Simulation summary

Calculations on LuNiAl2 (space group Cmcm) with DFT (r2SCAN) yield an atomic volume of 17 A^3/atom.
Calculations on YbTaRu2 (space group P4/mmm) with DFT (r2SCAN) yield an atomic volume of 17 A^3/atom.